formula  symmetry  system  method  result
Ru (ruthenium)  No. 194  Al_Ru + H_i defect complex, 96-site supercell, 4.28 Å apart, sharing 1 host neighbour, H beside 6 Ru  r2SCAN  change in the relaxation volume on pairing -0.1 Å³; largest displacement of a host atom 0.04 Å; Bader charge of Al 2.01 e; shortest Al-Ru distance 2.66 Å; displacement of Al off the lattice site 0.01 Å; Bader charge of H -0.20 e
Cu (copper)  No. 225  pair of substitutional Al and Mn atoms on the Cu sublattice, 108-site supercell, 3.56 Å apart, on lattice sites 3.57 Å apart, sharing 4 host neighbours  r2SCAN  change in the relaxation volume on pairing -0.1 Å³; largest displacement of a host atom 0.04 Å; Bader charge of Al 1.76 e; shortest Al-Cu distance 2.54 Å; displacement of Al off the lattice site 0.01 Å; Bader charge of Mn 0.73 e
Al (aluminum)  No. 225  Ru-F complex (substitutional Ru and off-center substitutional F on two Al sites), 108-site supercell, 4.35 Å apart, on lattice sites 2.82 Å apart, sharing no host neighbours, F beside 3 Al  r2SCAN  change in the relaxation volume on pairing 1.6 Å³; largest displacement of a host atom 0.19 Å; Bader charge of Ru -3.41 e; shortest Ru-Al distance 2.64 Å; displacement of Ru off the lattice site 0.14 Å; Bader charge of F -1.05 e
Mo  Im-3m  Al-Al pair (Al on Mo's site), 108-site supercell, 4.46 Å apart, on lattice sites 4.46 Å apart, sharing 2 host neighbours  r2SCAN  change in the relaxation volume on pairing 0.0 Å³; largest displacement of a host atom 0.06 Å; Bader charge of Al 1.04 e; shortest Al-Mo distance 2.76 Å; displacement of Al off the lattice site 0.00 Å
Ir (iridium)  No. 225  interstitial carbon paired with off-centre substitutional oxygen on the iridium site, 108-site supercell, 5.16 Å apart, sharing no host neighbours, C beside 6 Ir, O beside 3 Ir  r2SCAN  change in the relaxation volume on pairing -0.2 Å³; largest displacement of a host atom 0.20 Å; Bader charge of C -0.60 e; shortest C-Ir distance 2.03 Å; Bader charge of O -0.79 e; shortest O-Ir distance 2.00 Å
CuAl₂ (copper dialuminide)  No. 140  Ti–Ti solute pair (both atoms on Al lattice sites), θ phase structure, 96-site supercell, 2.92 Å apart, on lattice sites 2.85 Å apart, sharing 2 host neighbours  r2SCAN  change in the relaxation volume on pairing 0.0 Å³; largest displacement of a host atom 0.12 Å; Bader charge of Ti 1.11 e; shortest Ti-Cu distance 2.65 Å; displacement of Ti off the lattice site 0.09 Å
Ag (silver)  No. 225  pair of substitutional Ga and In atoms on the Ag sublattice, 108-site supercell, 4.14 Å apart, on lattice sites 4.11 Å apart, sharing 4 host neighbours  r2SCAN  change in the relaxation volume on pairing 0.9 Å³; largest displacement of a host atom 0.03 Å; Bader charge of Ga 0.27 e; shortest Ga-Ag distance 2.88 Å; displacement of Ga off the lattice site 0.02 Å; Bader charge of In 0.47 e